{"formula": "the aqueous reaction SiF3(PH2) + H2O → SiF3(OH) + PH3", "case": "undissociated molecules at 1 mol/L in pure water, no explicit solvent", "xc": "PBE0-D3(BJ)/SMD//B3LYP-D4", "remark": "checked against only a few measurements", "ΔG_rxn at 25 °C [kJ mol⁻¹]": -78.9}